When monoclinic Cs2PbBiAs in C2/m is calculated with r²SCAN, the formation energy is -0.41 eV/atom.